Computed values

compound & symmetry & case & method & result \\
\hline
SrCuAs & P63/mmc & O on As's site, in the growth that favours it most & r2SCAN with HSE06 band edges & defect formation energy of the +1 charge state for EF at the valence band edge 3.36 eV; defect formation energy of the 0 charge state for EF at the valence band edge 3.40 eV; defect formation energy of the -1 charge state for EF at the valence band edge 3.76 eV \\
magnesium gallate & P4₁22, tetragonal & - & r2SCAN with HSE06 band edges & Fermi-level limit for hole doping measured upward from the top of the valence band 2.03 eV; n-type doping limit (E_CBM − EF) 0.23 eV \\